{"formula": "TiZrCN", "sg": "R3m", "case": "neutral C vacancy, 28-atom cell, from the pure elements", "xc": "r2SCAN meta-GGA", "energy of formation [eV]": 1.5}
{"formula": "PdTa", "sg": "P4/nmm, No. 129", "case": "(100) surface, 9.8 Å thick layer", "xc": "EAM (force field)", "surface formation energy [J/m²]": 2.0}